DFT-r2SCAN run on Sr2RuGa (space group #160), +1.5% (0001) biaxial strain finished: lowest optical-branch frequency at the BZ center (negative for an imaginary mode) = 71.56 cm⁻¹
r2SCAN+D3(BJ)-ATM run on CsAuCl6 (space group #148) finished: volume = 28.2 Å³ per atom
DFT (LDA) run on Ti3GaC (space group #63) (remark: doubtful: it includes the strain energy of another functional's geometry) finished: heat of formation = -0.74 eV per atom
DFT-PBEsol run on In5N2P2As (space group #160) finished: N(E) within ~0.2 eV of EF = 0.079 states/eV per atom
MACE-MPA-0 (machine-learned potential) run on Ba3SrZn2As2Sb2 (space group #6) finished: compression modulus = 21 GPa
DFT-PBEsol run on Ba2Al3InO8 (space group P3) finished: heat of formation = -2.74 eV per atom
mBEEF run on Sr2CuGa3 (space group #25) finished: computed bandgap energy = 0.00 eV
optB86b-vdW run on Zr2Sn (space group I4/mcm) finished: heat of formation = -0.47 eV per atom